DFT results

- fluorinated m-HfO$_{2}$($\bar{1}$11) slab with 18.3 F atoms per nm² of surface, surface O atom (bonded to 3 Hf; 3.2 Å below the adsorbate-free surface's top heavy atom) beside intact adsorbed SiH(NMe2)3, 0.76 nm⁻² coverage: r2SCAN+rVV10 (remark: the surface is metastable, as it has a lower form; a bond of the surface opens) shortest O–Hf bond length 2.02 Å, distance from O to its farthest bonded Hf neighbor 2.11 Å